First-principles data

rhombohedral B₂LaScSe₆ [R3̄] | SCAN | electron effective mass: 1.05 m_e